RhO(chd) adsorbed on Rh(100) (chd: 1,3-cyclohexadiene) was studied in rev-vdW-DF2, where its shortest Rh(adsorbate)–Rh(surface) bond length equals 2.58 Å, its shortest adsorbate-to-substrate C–Rh bond distance equals 2.12 Å, its shortest adsorbate-to-substrate O–Rh bond distance equals 1.98 Å, its r_max(Rh–C), adsorbate-internal bonds equals 2.17 Å, its longest intra-adsorbate C-C bond length equals 1.53 Å and its d_Rh–O of the adsorbed species equals 1.96 Å.